Simulation summary

Q: What does r2SCAN give for TlAlW2O8 [P-3m1] (remark: doubtful)?
A: The m$_{h}$* (harmonic average over directions) is 2.139 m_0.